Simulation summary

silicon (100)-(2×1) with a single hydrogen on each dimer atom, etch step H(g) → H (on the site's own Si), with the surface's Ge-Si parted (the first reaction of H• near the Si-Si dimer bond of (*Ge)(*Si)(*SiH)SiH; Ge in place of one of the site's Si neighbours), surface unit cell of 1.18 nm² by r2SCAN+rVV10 → zero-point contribution to the reaction energy, referenced to the separated reactants and taken to the product 0.20 eV
amorphous Ta3N5, reaction Ta-N + HF → Ta-F + H-N of one molecule with one Ta-N bond, at one 2.11 Å bond picked for a low transition state, with the attacked Ta bonded to 7 N, and the leaving N to 3 Ta at angles of 91° and 138° to the bond by r2SCAN+rVV10 (remark: a learned potential made the glass; other bonds change too; the molecule splits at another bond first; the attacked bond doesn't fully break) → ΔE$_{ZPE}$ for the reaction (starting from the free gas and the empty glass) 0.12 eV
low-cristobalite SiO$_2$(101) with 4.9 single silanol groups per square nanometre, reaction O-SiMe3* + SiH2Cl2 → O-SiH2Cl* + SiMe3Cl (inhibitor's displacement; following O-H* + SiMe3(NMe2) → O-SiMe3* + HNMe2; the grafted Si is bonded to one O of the surface), surface cell area 1.63 nm² by r2SCAN+rVV10 (remark: other bonds change too) → ΔE$_{ZPE}$ of the overall reaction, from separated reactants to separated products 0.03 eV
bare CoSi2(111), ending in a Si-Co-Si trilayer, etch step NF3(g) → F (on 1 Si) + NF2 (near the surface, with no covalent bond to it) (NF3 breaking its N-F bond), 1.10 nm² cell by r2SCAN+rVV10 (remark: the path was followed in a higher electronic state) → zero-point contribution to the reaction energy, referenced to the separated reactants and taken to the product -0.03 eV